We ran r2SCAN+rVV10//rev-vdW-DF2 on atomic oxygen on Ir(211) at a preadsorbed hfac coverage of 1.6 nm⁻² (1.82 nm² cell, hfac: hexafluoroacetylacetonate) (remark: the same calculation in rev-vdW-DF2 missed its lab check on clean surfaces) and found that its formation energy (reference species: H2O(g), H2(g)) is 0.05 eV. When Sb-doped MgZnO2 (Pmc2₁) with 3.12% of the Zn sites replaced by Sb (6.6×10²⁰ cm⁻³) (ordered alloy, periodic neutral dopants, undoped r2SCAN lattice parameters, site sym. m, w/o SOC) is calculated with r2SCAN meta-GGA (remark: the same calculation in HSE06 missed its lab check; another form is close in energy, and other methods may prefer it), the absorption-edge blueshift of the pristine host in the rigid-band approximation (RBA) at equivalent electron doping is 0.760 eV, the optical effective mass m*_opt from rigidly filling the undoped host's conduction band with as many electrons is 0.439 m₀ and the unscreened plasma energy of the undoped host in the rigid-band approximation at the same electron concentration is 1.44 eV. When the aqueous cleavage of the Mo-O bond of MoO2(OH)-OMoO2OH (a cluster model of MoO3) by F⁻ (1 further explicit water, etchant at 1 mol/L, a path on which the metal first binds the new group) is calculated with r2SCAN-D4/SMD//B3LYP-D4 (remark: this method missed its lab check; includes the metal's uptake of water; the metal may hold too few waters; with so few waters the separated reactants lie too high, so the etchant seems too reactive; forms with a further bridge, which can be much lower, were left out), the ΔG_RC relative to isolated reactants (T = 25 °C) is -73.2 kJ/mol, the Gibbs free energy of the first transition state (Mo-F bond formation and H transfer) relative to the separated reactants at 25 °C is -67.2 kJ/mol, the G(intermediate) − G(separated reactants) at 25 °C (bond intact, new non-aqua ligand on the metal) is -91.5 kJ/mol, the ΔG_TS2 (Mo-O breaking + 2 H transfers, T = 25 °C, relative to the free reactants) is -65.8 kJ/mol and the free energy of the product complex with respect to the isolated reactants at 25 °C is -72.6 kJ/mol. We ran HISS on interstitial oxygen near the interface between amorphous Al2O3 and the underlying amorphous SiO2 (5.6 Å into amorphous SiO2 from interface 1, bonded to 1 O + 1 Si at charge +1 and to 2 Si at charge -2) (remark: one site in one model; not converged with the cell's size; the same calculation in HSE06 missed its lab check) and found that its defect level (+1/0) above E_V of a-Al2O3 is 0.69 eV and its defect level (0/-2) above E_V of a-Al2O3 is 4.05 eV. We ran r2SCAN with HSE06 band edges on an interstitial W atom (W_i) in Al3 In1 P4 (P-43m, no. 215) (ordered alloy) (remark: a lower state may be missing; spin-orbit coupling matters here, and is left out; less sure for a partly filled d or f shell; a charge may not be stable; an unsure finite-size correction; the host's gap may be too narrow) and found that its ε(3+/2+) − E_v is 0.24 eV and its E_c − ε(3+/2+) is 2.16 eV. When polar orthorhombic Hf0.5Zr0.5O2 (Pca2₁) with N on 3.12% of anion sites, charge-compensated by vacancies on 1.56% of O sites (biaxially strained (+2%) (111) film, one Hf16Zr16O61N2 special quasi-random supercell, monodomain state, direction 1 the long axis and direction 3 the polar axis, with P measured from fluorite) is calculated with DFT-LDA (remark: not checked against measurements), the piezoelectric modulus d33,f of a laterally clamped film along the surface normal is 0.00 pm/V. We ran DFT (PBEsol) on the band of the S-H stretch of weakly hydrogen-bonded SH2 bonded to Zn (the highest in wavenumber of 4 such; one mode per cell) on zinc-blende ZnS(110), with one H2S for each top Zn, a third of them split into SH and H (1.2 nm² cell) (remark: not checked against measurements; rough, from few k-points) and found that its infrared band strength per cell, summed over the two in-plane axes is 1700 km/mol. We ran HSE06 on r2SCAN geometries on heavily oxygen-doped InN (P63mc, 6.25% of the nitrogen replaced, 2.0×10²¹ dopant atoms/cm³) (periodic dopants in charge state q = 0, undoped lattice parameters from r2SCAN, w/o SOC) (remark: not checked against measurements) and found that its number of free electrons donated by each dopant atom is 1 and its computed band gap of the pristine host is 0.668 eV. When the step HBr* → Br* + H* on the Al-terminated Al3Ti(110) surface with a Br precoverage of 8.6 nm⁻² (periodic surface cell of 1.4 square nanometres) is calculated with r2SCAN+rVV10//rev-vdW-DF2 (remark: the same calculation in rev-vdW-DF2 missed its lab check on clean surfaces' barriers; the surface itself rearranges; the layer rearranges into a lower form than its reference; the layer has a lower arrangement that the search missed; counts from the reactant's rearranged layer; may include a further rebuilding of the surface), the energy barrier for the surface reaction from the adsorbed initial state is 0.94 eV. We ran HSE06 ΔSCF on r2SCAN+rVV10 geometries on an F atom (bonded to Hf of the surface; accepting an H bond from O) of reacted NF3 (split into FNO (with O from the slab, with no bond to the surface) and 2 × F (on Hf)) on hydroxylated monoclinic HfO2(-111), with 2.3 terminal OH, 2.3 bridging OH and 2.3 H2O per nm² (coverage 0.76 per nm²) (remark: not checked against measurements; other products may be lower) and found that its chemical shift ΔE_b of the fluorine 1s binding energy relative to fluorine bonded to nitrogen in NF3 vapour is -5.82 eV. We ran rev-vdW-DF2 on an ordered monolayer of the alkyne C12H5F17 (R-C≡CH → RCC* + ½ H2, R = 1H,1H,2H,2H-perfluorodecyl) on clean TiN(100) surface (packing density 3.2 molecules/nm², 2 per supercell) (remark: this kind of calculation missed its lab check; such tilts were far too large) and found that its mean tilt angle θ of the tails relative to the surface normal is 37 degrees. We ran RPBE//rev-vdW-DF2 on the reaction NiCp(NO)* → Ni(NO)* + (Cp)* on Si-terminated NiSi2(111) precovered with 5.2 I per nm² (1.15 nm² cell) (remark: it binds differently on the clean surface) and found that its change in transition-state energy from the clean surface, with both energies relative to the gas is 2.08 eV. We ran rev-vdW-DF2 on the reaction CH2NH2* → CHNH2* + H* on Al/Ru-terminated RuAl(110) (remark: not checked against measurements) and found that its energy of reaction with all species adsorbed separately is -0.28 eV. We ran r2SCAN+rVV10//rev-vdW-DF2 on AlH(CH3)2* → Al(CH3)2* + H* on Al/Sc-terminated Al3Sc(111) with 2.5 acac per nm² (2.03 nm² cell, acac: acetylacetonate) (remark: this method puts whole depositions too far uphill) and found that its energy of reaction with all species adsorbed separately is -0.82 eV. When an interstitial vanadium atom in cubic yttria (Ia-3, no. 206) (ground-state configuration along the migration path) is calculated with DFT (PBEsol) (remark: not checked against measurements), the Ω_rel for q = +2 with E_F at the valence-band maximum is 7.5 Å^3 and the relaxation volume at charge +2, Fermi level at the bottom of the conduction band is 15.7 Å^3. We ran LAK on r2SCAN geometries on a Zn atom (bonded to 4 O; 3.56 Å from the defect) at an O vacancy holding one H (charge -1; as H on metal; the missing O was bonded to 2 In and 2 Zn; nearest metals In at 1.4 Å, In at 2.3 Å, Zn at 2.4 Å, Zn at 3.1 Å and Zn at 3.1 Å) in a-InGaZnO (In:Ga:Zn = 2:1:3) (remark: such values missed their lab check; a learned potential made the glass; it may ionize in a larger cell; metals trap two of the electrons, and in HSE06 such forms are almost never as stable as charge +1; the sign means little, as η is near 1) and found that its ⁶⁷Zn quadrupolar coupling constant C_Q is 21.4 MHz.